Calculations on the (113) surface plane of titanium nitride (TiN) (Fm-3m) (unreconstructed, vicinal to Ti-terminated (111), lowest-energy step-edge termination (PBEsol, midway chemical potentials), least-coordinated atom N with 3 neighbours, 1.3 excess N atoms per period relative to bulk and terraces) with RPBE on rescaled PBEsol geometries (remark: not checked against measurements) yield a WF of 4.34 eV. In experiments on TiN (Fm-3m), the work function is 3.74 eV.